First-principles data

| Compound | Space group | System | Functional | Remark | Result |
|---|---|---|---|---|---|
| Nb(CH3)3Cl2* dissociation to Nb(CH2)(CH3)2Cl2* + H* on the (10-12) face of Si-terminated NbSi2 carrying 6.5 CH3 per nm² | - | surface cell area 1.53 nm² | harmonic transition-state theory on rev-vdW-DF2 | this method missed its lab check on clean surfaces' barriers; the barrier may be far too high, as the path may not begin at the reactant's lowest pose; the saddle has no imaginary mode on a rigid slab; the surface itself rearranges; the layer rearranges into a higher form than its reference, and a lower one may exist; may include a further rebuilding of the surface; may be too fast, as any rise to the separated fragments isn't counted | common logarithm of the reaction probability per surface collision from the gas phase at 300 °C, layer blocking not included -13.2 |
| dissociation of adsorbed SiHCl3 into adsorbed SiCl3 and H on the C-covered, Si-terminated Mo3Si(110) surface (8.9 C nm⁻²) | - | surface cell area 1.35 nm² | harmonic transition-state theory on r2SCAN+rVV10//rev-vdW-DF2 | the same calculation in rev-vdW-DF2 missed its lab check on clean surfaces' barriers; the surface itself rearranges; an adsorbed state may be short-lived; may include a further rebuilding of the surface | common logarithm of the rate constant of the back reaction in s⁻¹ per site, at 300 °C and unit coverages -2.2 |
| 4H-SiC | - | O–H complex (O_i–H_i), μ_tot(q = 0) = 1 μB, μ_tot(q = -1) = 0 μB, q = -1 in a metastable atomic configuration | HISS + one-dimensional multiphonon theory with HSE06 coupling | one charge is never the lowest (negative U); such values missed their lab check badly, and real capture can be far faster | σn (direct multiphonon, 300 K, q = 0) 5.6e-16 cm² |
| amorphous oxide with a metal composition of In:Ga:Zn = 1:4:1 | - | O atom (neighbours Ga at 1.87 Å (which has 4 O), Ga at 1.94 Å (6 O), Zn at 1.95 Å (4 O), Zn at 2.39 Å (5 O)), no defects, quench #8, broadening = 1 eV, energy calibrated to expt. ZnO peak | LAK with a full core hole on r2SCAN geometries | such values missed their lab check; a learned potential made the glass | O K-edge onset energy (σ = 0.25 Mb) 532.74 eV; O K-edge XAS intensity-weighted average energy (IWAE, 528–548 eV) 538.74 eV; O K-edge XAS peak position (1st of 3 peaks) 535.2 eV; energy of the 2nd of 3 maxima in the oxygen K-edge X-ray absorption spectrum 537.3 eV; O K-edge photoabsorption peak location (no. 3 of 3) 539.3 eV |
| short-circuited TiN(111)/Hf0.5Zr0.5O2(001)/TiN(111) capacitor with a polar Pca2_1 film and Ti-terminated electrodes | - | 8 cation planes thick, ordered alloy, rock-salt TiN strained to fit the film, single domain, polarization counted from cubic fluorite, with Ge in place of all the outermost cations at its top interface, polarized away from the top interface | LDA on r2SCAN+rVV10 geometries | not checked against measurements; an interface reacted; the film became distorted at an interface | Ez in the film (+z along the out-of-plane polarization) -10.1 MV/cm |
| ZrO2 | P4_2/nmc, no. 137 | Al dopant on a Zr site | r2SCAN | - | off-center displacement of Al (charge state +3) 0.45 Å |
| interfacial Ge dangling bond (Si₂Ge back-bonds) at SiO2 on unstrained Si0.5Ge0.5(001) | - | 0.9 Å into the Si0.5Ge0.5 from interface 1, total charge 0, reaction: Ge• + H2S → Ge-SH + H | HSE06 | one path at one site in one model; the released atom ends up bonded, not free; not checked against measurements | initial-state energy relative to the isolated neutral dangling bond and gas-phase H2S 0.55 eV; energy of the reaction-path end point relative to the neutral dangling bond and H2S at infinite separation 0.88 eV |
| rutile TiO2 | - | F–F complex (F_O–F_O), charge +1, spin 1/2, about C1 symmetry, nucleus: Ti with 6 O at 2.01 to 2.04 Å, with the most spin | r2SCAN on HSE06 geometries | hardly checked against measurements for such a metal; this charge is never the stable one; the orbital term is left out, and may be large; in a test radical the isotropic part was over 25% off the all-electron value | axial component of the ⁴⁷Ti hyperfine tensor, (A∥ − a_iso)/2 8.09 MHz |
| InGaZnO4 in the amorphous phase | - | Ga atom (bonded to 4 O; 3.67 Å from the defect) at interstitial H (charge +1; as a hydroxyl; nearest metals In at 2.5 Å, Zn at 2.5 Å, Zn at 2.5 Å, Ga at 2.8 Å and Zn at 3.1 Å) | r2SCAN | not checked against measurements; a learned potential made the glass; without the cell's charged background, about 0.2 eV higher per unit of positive charge; with the core hole its sign may differ | initial-state Ga 1s core-level binding energy shift relative to the Ga average in the defect-free film 0.10 eV; Ga 1s binding energy shift in the initial-state approximation, relative to the same atom without the defect 0.04 eV |
| β-PbF2 (111) surface | - | reaction Pb* + 2 F* + 2 CH4(g) → Pb vacancy + Pb(CH3)2(g) + 2 HF(g) at a top Pb atom (originally bonded to 7 F), 1.35 nm² surface cell | r2SCAN+rVV10 | this method missed its lab check on which materials etch; may include a rearrangement of the surface; the vacancy's form may be peculiar to r2SCAN+rVV10 | overall reaction energy per removed atom 5.95 eV |
| cubic Y2O3 | Ia-3 | Hf on Y's site, on the Y site with 6 O neighbours at a mean 2.28 Å, net spin 1 μB at charge 0 and 0 μB at charge -1, in a metastable form at charge 0 | HSE06 | a lower electronic state was found; such energies were too low in their lab check | vertical photoionization energy for electron emission from charge state -1 1.59 eV |
| reaction AlH3(N(CH3)3)* → AlH2(N(CH3)3)* + H* on Al-terminated γ-TiAl(110) precovered with 6.6 I per nm² | - | surface cell area 1.37 nm² | optB88-vdW//rev-vdW-DF2 | the same calculation in rev-vdW-DF2 missed its lab check on clean surfaces' barriers; the layer rearranges into a higher form than its reference, and a lower one may exist; it may split as it lands; the surface itself rearranges; may include a further rebuilding of the surface; no saddle was found on the path; the top lies below the separated reactants or products | top of the proposed energy profile, referenced to the adsorbed reactant -0.01 eV |
| gas-phase protolysis Ti(N(CH3)2)2Cl2 + HI → Ti(N(CH3)2)Cl2I + HN(CH3)2 | - | - | PBE0-D3(BJ)//ωB97X-D3(BJ) | the same calculation in ωB97M-V missed its lab check on activation energies | 298 K activation enthalpy for the singlet channel measured from the separated-reactant asymptote -26.4 kJ/mol |
| Ni3Si | Pm-3m, no. 221 | Ge in solid solution, element-rich limits at μi = μi(pure element) or where a vacancy formation energy reaches zero, other compounds neglected | optB86b-vdW on r2SCAN geometries | not checked against measurements | equilibrium activation energy for diffusion by the interstitial mechanism, relative to its most stable site (Ni-rich limit) 5.31 eV; equilibrium activation energy for diffusion by the interstitial mechanism, relative to its most stable site (Si-rich limit) 4.13 eV |
| α-quartz GeO2 | P3_121, no. 152 | N–Al complex (N_O–Al_Ge), charge +1, C1 symmetry, local vibrational mode: the 5th highest of 5 found about its light atoms, in a phonon gap | r2SCAN | its lab check passed, but had no case like this | change in harmonic vibrational frequency on ¹⁵N labelling of the ¹⁴N atom of the defect -3.2 1/cm |
| Sn-O scission by HCl(aq) in Sn(CH3)(OH)2-OSn(OH)2CH3 (Sn-oxo resist cluster model) | - | with 3 extra waters treated explicitly, 1 mol L⁻¹ preassembled etchant, metal first coordinates the incoming group | r2SCAN-D4/SMD//B3LYP-D4 | this method missed its lab check; includes the metal's uptake of water; the metal may hold too few waters; forms with a further bridge, which can be much lower, were left out | Gibbs free energy of the reactant complex relative to the separated reactants at 25 °C -50.8 kJ/mol; Gibbs energy of activation Δ‡G for TS1 measured from the isolated reactants (formation of the Sn-Cl bond, 25 °C) -33.9 kJ/mol |
| amorphous Ga-Zn oxide (Ga:Zn = 1:2) | - | Zn atom (bonded to 4 O; 3.29 Å from the defect) at interstitial H (charge -1; as H on metal; nearest metals Zn at 1.6 Å, Zn at 2.0 Å, Zn at 2.7 Å, Zn at 2.9 Å and Zn at 3.0 Å) | r2SCAN | such values missed their lab check; a learned potential made the glass; usually not the lowest form at this charge; includes a lasting rearrangement of the glass | C_Q(⁶⁷Zn) 22.3 MHz; electric-field-gradient (EFG) asymmetry η 0.63 |
| Ge-I | - | substitutional B, q = -1 | PBEsol (partly with r2SCAN force constants) + T-matrix | not checked against measurements; from a small supercell, whose images affect the defect strongly; the host's gap nearly or wholly closes in this functional | lowest phonon resonance frequency (sharp or broad resonance) in the scattering phase shifts 3.5 THz |
| the transition state of the gas-phase ligand exchange RuHCl3 + SiH4 → RuH2Cl2 + SiH3Cl | - | singlet path | ωB97X-D3(BJ) | spin-contaminated | Si-Cl distance (forming bond) 2.41 Å; Mayer bond order of the forming Si-Cl bond 0.51 |
| Si(100)-(2×1), with one H on each dimer atom | - | reaction Si-H* + Ta(NtBu)(NEt2)3 → Si-Ta(NtBu)(NEt2)2* + HNEt2 (ligand exchange on a hydrogen-ended surface), 1.18 nm² cell | r2SCAN+rVV10 | - | zero-point energy correction to the adsorption energy before reaction -0.01 eV; ZPE correction to the reaction energy from separated reactants to separated products 0.10 eV |
| reaction Al(CH3)3(g) + RuO4(g) → RuAl(s) + 3 CO(g) + 9/2 H2(g) + 1/2 O2(g) | - | - | ωB97M(2) with measured sublimation enthalpies and rev-vdW-DF2's formation energy of the solid | the same calculation in ωB97M-V missed its lab check | reaction enthalpy at 298 K -1.28 eV |
| GaN | P6_3mc, no. 186 | Ge substituting for Ga at an a-type threading edge dislocation (TED), Burgers vector 1/3⟨11-20⟩, line along [0001], glide plane (1-100), core structure: 8 ring, one defect per 10.4 Å of line | r2SCAN | this method missed its lab check in Si; the clean core has a lower form, which was corrected for | binding energy to the dislocation in charge state +1 (positive = attractive) 0.51 eV |
| Rh(acac)3 adsorbed on Rh(211) precovered with 0.6 CH3 per nm² | - | 1.78 nm² cell, acac: acetylacetonate | r2SCAN+rVV10//rev-vdW-DF2 | the same calculation in rev-vdW-DF2 missed its lab check on clean surfaces; the slab's lower magnetic state isn't used | binding energy to the surface (negative if bound) -3.48 eV; E_ads − E_ads(clean surface), positive if weaker 0.00 eV |
| a Ge dangling bond (backed by three Ge) near the interface of HfO2 on Ge(001) | - | 0.7 Å into the Ge from interface 2, the lower (001) face of Ge against HfO2, total charge +1, reaction: Ge-H → bare Ge + H in a nearby bond | r2SCAN | one path at one site in one model; an end point may not be fully relaxed; a carrier stays in the bands, so the reacting atoms have another charge; not checked against measurements | ETS − EIS 1.64 eV |